First-principles data

Compound, Symmetry, System, Theory, Remark, Result
LaPdGa₂, "Cmmm, orthorhombic", uniaxial strain ∥ [001]: -3%, MACE-MPA-0 (machine-learned potential), -, "energy relative to the unstrained cell 3.560 meV/atom; uniaxial stress, positive in tension -1.643 GPa"
B₄P₂AsSb, "Pmm2, orthorhombic", uniaxial strain ∥ [001]: -1%, DFT-LDA, -, "energy relative to the unstrained cell 1.092 meV/atom; uniaxial stress, positive in tension -2.550 GPa"
CoPtGeSi, "Pm, monoclinic", -0.75% (001) biaxial strain, PET-OMat-S (machine-learned potential), -, "energy relative to the unstrained cell 1.391 meV/atom; mean in-plane stress, positive in tension -2.102 GPa"
Ta₃TiC₄, "Pmmm, orthorhombic", "uniaxially strained by +3% along [010], zero transverse strain", GGA-PBE, -, "energy relative to the unstrained cell 19.29 meV/atom; uniaxial stress, positive in tension 17.98 GPa"
gold monobromide (AuBr), -, "two-dimensional structure, in-plane uniaxial ε = +3%, ⊥ shortest lattice translation", TPSS, -, "energy relative to the unstrained cell 0.755 meV/atom; uniaxial stress, positive in tension 0.197 N/m"
ordered GaTe₀.₅Se₀.₅, "P6̄m2, hexagonal", "uniaxially strained by +1.6% along [11̄00], zero transverse strain", PBEsol+D3(BJ), -, "energy relative to the unstrained cell 1.586 meV/atom; uniaxial stress, positive in tension 1.359 GPa"
Sn₂SiGe₃, "Cm, monoclinic", "uniaxially strained by +1.5% along [010], zero transverse strain", PET-OMAD-S (machine-learned potential), -, "energy relative to the unstrained cell 1.616 meV/atom; uniaxial stress, positive in tension 1.319 GPa"
Cd₂ZnS₂Se, "Imm2, orthorhombic", -1.6% (010) biaxial strain, DFT-LDA, -, "energy relative to the unstrained cell 3.919 meV/atom; mean in-plane stress, positive in tension -1.673 GPa"
21R-silicon carbide, "R3m, rhombohedral", uniaxial strain ∥ [0001]: +1.5%, EDIP (force field), -, "energy relative to the unstrained cell 2.955 meV/atom; uniaxial stress, positive in tension 6.085 GPa"
TbNi₄Si, "Cmmm, orthorhombic", +1% (001) biaxial strain, PET-OMat-S (machine-learned potential), -, "energy relative to the unstrained cell 2.160 meV/atom; mean in-plane stress, positive in tension 2.474 GPa"
PtCu₄, "Immm, orthorhombic", +1.6% (001) biaxial strain, EAM (force field), doubtful: it relaxed to a cell whose proportions differ from the given one's by over 8%, "energy relative to the unstrained cell 4.436 meV/atom; mean in-plane stress, positive in tension 3.622 GPa"
Ge₇Si₅, "Cm, monoclinic", -2.4% (001) biaxial strain, GGA-PBEsol, doubtful, energy relative to the unstrained cell 13.37 meV/atom
CuPt-ordered In₀.₅Ga₀.₅Sb, -, "biaxially strained by -2.4% in the (0001) plane, cell otherwise fixed", PBE+D3(BJ), -, "energy relative to the unstrained cell 13.24 meV/atom; mean in-plane stress, positive in tension -2.884 GPa"
Cr₃WMo₂N₆, "Cm, monoclinic", "uniaxially strained by -3% along [010], zero transverse strain", SevenNet-l3i5 (machine-learned potential), -, "energy relative to the unstrained cell 11.38 meV/atom; uniaxial stress, positive in tension -14.07 GPa"
InAlSn2O6, R3, -1% biaxial strain in the (0001) plane, PET-OMat-S+D3(BJ) (machine-learned potential), -, "energy relative to the unstrained cell 2.283 meV/atom; mean in-plane stress, positive in tension -2.952 GPa"
B2 silver monofluoride, -, "biaxially strained by +2% in the (001) plane, cell otherwise fixed", SCAN, -, "energy relative to the unstrained cell 4.922 meV/atom; mean in-plane stress, positive in tension 4.088 GPa"